Calculated properties

According to PBEsol ΔSCF on r2SCAN geometries, the F_N–Cd_Ga center in wurtzite gallium nitride (charge +1, atom: F with 3 Ga at 2.12 to 2.18 Å and 1 Cd at 2.39 Å, part of the defect) (remark: such values missed their lab check, which had only other elements) has a F 1s core-level shift with respect to F_N in the +2 charge state of -0.37 eV.